Computed values

an O dangling bond (backed by one Si) near the interface of amorphous SiO2 on monolayer MoS2, 1.1 Å into the amorphous SiO2 from interface 2, total charge 0, reaction: O-H + H′2 → O-H′ + HH′ / HISS + transition-state theory with a kT/h prefactor (remark: one path at one site in one model; the same calculation in HSE06 missed its lab check) / log10 of the zero-point-corrected forward rate per second (at 125 °C) -28.0 / log10 of the zero-point-corrected forward rate per second (at 400 °C) -11.1 / log10 of the zero-point-corrected reverse rate per second (at 125 °C) -27.5 / log10 of the zero-point-corrected reverse rate per second (at 400 °C) -10.7
Ga dangling bond (back-bonds to two As and one O) near Al₂O₃ on In₀.₅Ga₀.₅As(001) with a cation-terminated surface, 0.5 Å into the In0.5Ga0.5As from interface 1, the upper cation-terminated (001) face of In0.5Ga0.5As against Al2O3, total charge 0, reaction: Ga-H + HF → Ga-F + H2 / HSE06 + transition-state theory with a kT/h prefactor (remark: one path at one site in one model; not checked against measurements) / log10 of the zero-point-corrected forward rate per second (at 125 °C) 7.7 / log10 of the zero-point-corrected forward rate per second (at 400 °C) 10.0 / log10 of the zero-point-corrected reverse rate per second (at 125 °C) 0.2 / log10 of the zero-point-corrected reverse rate per second (at 400 °C) 5.6
Si dangling bond back-bonded to three C atoms near the interface of SiO₂ on the polar faces of 4H-SiC (model 3), 0.6 Å into the 4H-SiC from interface 1, the Si face, (0001), of 4H-SiC against SiO2, total charge -1, reaction: Si-H + H in a bond of the channel → bare Si + H2 / HSE06 + transition-state theory with a kT/h prefactor (remark: one path at one site in one model; the bonds that change differ from those named; this method missed its lab check) / log10 of the zero-point-corrected forward rate per second (at 125 °C) -6.2 / log10 of the zero-point-corrected forward rate per second (at 400 °C) 1.8 / log10 of the zero-point-corrected reverse rate per second (at 125 °C) 0.6 / log10 of the zero-point-corrected reverse rate per second (at 400 °C) 5.8
missing oxygen atom near the interface of o-HfO₂(100) on a-SiO₂, 1.9 Å into the amorphous SiO2 from interface 1, total charge 0, reaction: Si-Si + H2 → Si-H + H-Si / HSE06 + transition-state theory with a kT/h prefactor (remark: one path at one site in one model; may include a change elsewhere in the stack; not checked against measurements) / log10 of the zero-point-corrected forward rate per second (at 125 °C) -17.8 / log10 of the zero-point-corrected forward rate per second (at 400 °C) -5.0
SiO₂ on Si(001), model 2, Si dangling bond (backed by three Si, a model of the Pb1 centre) near the interface, 1.1 Å into the Si from interface 2, total charge 0, reaction: Si• + H2O → Si-OH + H / HISS + transition-state theory with a kT/h prefactor (remark: one path at one site in one model; the released atom ends up bonded, not free; not checked against measurements) / log10 of the zero-point-corrected forward rate per second (at 125 °C) 1.9 / log10 of the zero-point-corrected forward rate per second (at 400 °C) 6.6 / log10 of the zero-point-corrected reverse rate per second (at 125 °C) 2.5 / log10 of the zero-point-corrected reverse rate per second (at 400 °C) 7.0
Si dangling bond back-bonded to two Si and one O near the Al₂O₃/Si(001) interface, 0.6 Å into the Si from interface 2, the lower (001) face of Si against Al2O3, total charge 0, reaction: Si-F + H2O → Si-OH + HF / r²SCAN+rVV10 + transition-state theory with a kT/h prefactor (remark: one path at one site in one model; an end point may not be fully relaxed; not checked against measurements) / log10 of the zero-point-corrected forward rate per second (at 125 °C) -11.1 / log10 of the zero-point-corrected forward rate per second (at 400 °C) -1.1
O vacancy near the interface of HfO2/SiO2 on Si(001) (model 2), 0.5 Å into the Si from interface 1, the upper (001) face of Si against SiO2, total charge 0, reaction: Si-Si + H2O → Si-OH + H-Si / HISS + transition-state theory with a kT/h prefactor (remark: one path at one site in one model; not checked against measurements) / log10 of the zero-point-corrected forward rate per second (at 125 °C) -5.4 / log10 of the zero-point-corrected forward rate per second (at 400 °C) 2.3 / log10 of the zero-point-corrected reverse rate per second (at 125 °C) -10.8 / log10 of the zero-point-corrected reverse rate per second (at 400 °C) -0.9
an N dangling bond (backed by two Si) near the interface of Si3N4 on the polar faces of Al0.25Ga0.75N, 2.4 Å into the amorphous Si3N4 from interface 2, the N face, (000-1), of Al0.25Ga0.75N against Si3N4, total charge 0, reaction: N-H + H′2 → N-H′ + HH′ / HSE06 + transition-state theory with a kT/h prefactor (remark: one path at one site in one model; an end point may not be fully relaxed; more than one step, with one saddle converged; not checked against measurements) / log10 of the zero-point-corrected forward rate per second (at 125 °C) -1.1 / log10 of the zero-point-corrected forward rate per second (at 400 °C) 4.9
Si dangling bond with three Si back-bonds in the near-interface region of Si(001) covered by HfO₂, 0.6 Å into the Si from interface 1, the upper (001) face of Si against HfO2, total charge 0, reaction: Si-H + HF → Si-F + H2 / r²SCAN+rVV10 + transition-state theory with a kT/h prefactor (remark: one path at one site in one model; not checked against measurements) / log10 of the zero-point-corrected forward rate per second (at 125 °C) -1.0 / log10 of the zero-point-corrected forward rate per second (at 400 °C) 4.9 / log10 of the zero-point-corrected reverse rate per second (at 125 °C) -7.1 / log10 of the zero-point-corrected reverse rate per second (at 400 °C) 1.3
Ge_2Si≡Ge• near SiO₂ on relaxed Si₀.₂₅Ge₀.₇₅(001), 0.5 Å into the Si0.25Ge0.75 from interface 2, total charge +1, reaction: Ge-H → bare Ge + H in a nearby bond / HISS + transition-state theory with a kT/h prefactor (remark: one path at one site in one model; more than one step, with one saddle converged; a carrier stays in the bands, so the reacting atoms have another charge; the same calculation in HSE06 missed its lab check) / log10 of the zero-point-corrected forward rate per second (at 125 °C) -16.4 / log10 of the zero-point-corrected forward rate per second (at 400 °C) -4.2 / log10 of the zero-point-corrected reverse rate per second (at 125 °C) 3.5 / log10 of the zero-point-corrected reverse rate per second (at 400 °C) 7.6
a Ge dangling bond (backed by two Si and one Ge) near the interface of SiO2 on relaxed Si0.5Ge0.5(001), 0.5 Å into the Si0.5Ge0.5 from interface 2, total charge +1, reaction: Ge-H + H on an anion → bare Ge + H2 / r²SCAN + transition-state theory with a kT/h prefactor (remark: one path at one site in one model; the same calculation in HSE06 missed its lab check) / log10 of the zero-point-corrected forward rate per second (at 125 °C) 8.2 / log10 of the zero-point-corrected forward rate per second (at 400 °C) 10.4 / log10 of the zero-point-corrected reverse rate per second (at 125 °C) 9.7 / log10 of the zero-point-corrected reverse rate per second (at 400 °C) 11.2
Ge dangling bond with three Ge back-bonds in the near-interface region of Ge(001) covered by GeO₂, 1.5 Å into the Ge from interface 2, total charge 0, reaction: Ge• + NH3 → Ge-NH2 + H / LC-ωPBE + transition-state theory with a kT/h prefactor (remark: one path at one site in one model; the bonds that change differ from those named; the released atom ends up bonded, not free; not checked against measurements) / log10 of the zero-point-corrected forward rate per second (at 125 °C) 3.9 / log10 of the zero-point-corrected forward rate per second (at 400 °C) 7.8
Ge dangling bond with three Ge back-bonds in the near-interface region of Ge(001) covered by HfO₂, 0.7 Å into the Ge from interface 2, the lower (001) face of Ge against HfO2, total charge 0, reaction: Ge-H → bare Ge + H on a nearby anion / r²SCAN + transition-state theory with a kT/h prefactor (remark: one path at one site in one model; not checked against measurements) / log10 of the zero-point-corrected forward rate per second (at 125 °C) 5.4 / log10 of the zero-point-corrected forward rate per second (at 400 °C) 8.7 / log10 of the zero-point-corrected reverse rate per second (at 125 °C) -1.7 / log10 of the zero-point-corrected reverse rate per second (at 400 °C) 4.5
Ga DB backed by three N atoms near the interface of SiO₂ with the polar faces of Al₀.₂₅Ga₀.₇₅N, 0.6 Å into the Al0.25Ga0.75N from interface 1, the metal face, (0001), of Al0.25Ga0.75N against SiO2, total charge 0, reaction: among the atoms of Ga-H + H2O, a step that breaks Ga-H and O-H and forms Ga-O and H-H / HISS + transition-state theory with a kT/h prefactor (remark: one path at one site in one model; a more direct path may be much lower; not checked against measurements) / log10 of the zero-point-corrected forward rate per second (at 125 °C) -2.6 / log10 of the zero-point-corrected forward rate per second (at 400 °C) 4.0
regular Sn-O bond near the interface of amorphous SiO2 on rutile SnO2(101), 0.8 Å into the rutile SnO2 from interface 1, total charge 0, reaction: Sn-O + H2 → Sn-H + H-O / RPBE + transition-state theory with a kT/h prefactor (remark: one path at one site in one model; the bonds that change differ from those named; not checked against measurements) / log10 of the zero-point-corrected forward rate per second (at 125 °C) 7.8 / log10 of the zero-point-corrected forward rate per second (at 400 °C) 10.1 / log10 of the zero-point-corrected reverse rate per second (at 125 °C) -5.5 / log10 of the zero-point-corrected reverse rate per second (at 400 °C) 2.3
V_O near the Al₂O₃/InP(001) interface (In-terminated InP), 5.8 Å into the amorphous Al2O3 from interface 1, the upper cation-terminated (001) face of InP against Al2O3, total charge +1, reaction: H in the O vacancy → the vacancy + H on a nearby anion / r²SCAN + transition-state theory with a kT/h prefactor (remark: one path at one site in one model; not checked against measurements) / log10 of the zero-point-corrected forward rate per second (at 125 °C) -16.4 / log10 of the zero-point-corrected forward rate per second (at 400 °C) -4.2